{"formula": "substrate-free Hf0.5Zr0.5O2 film 6 cation layers thick, cut parallel to the (-111) plane of the monoclinic P21/c crystal", "case": "Hf and Zr in alternate planes, with 2 H2O taken up on each face, doped with 1 Ti for Hf per 44 Å² cell, dopants in the second cation layer at the face with the higher vacuum level before doping", "xc": "r2SCAN+rVV10", "remark": "not checked against measurements", "doping reaction energy (reactant: rutile TiO2, by-product: monoclinic HfO2) [eV per Ti]": 0.330}
{"formula": "isolated slab with 6 metal-atom layers built from bulk ferroelectric Pca21 ZrO2 in the (010) orientation", "case": "polar axis c, 2 by 1 supercell, bare, Ti_Zr doping at 1 per 54 Å² cell, dopants in the subsurface cation layer", "xc": "r2SCAN on r2SCAN+rVV10 geometries", "remark": "not checked against measurements", "doping reaction energy (reactant: rutile TiO2, by-product: monoclinic ZrO2) [eV per Ti]": -0.337, "ΔE_vac(doped) − ΔE_vac(undoped) with ΔE_vac taken as dopant-side face minus far face [eV]": -0.19}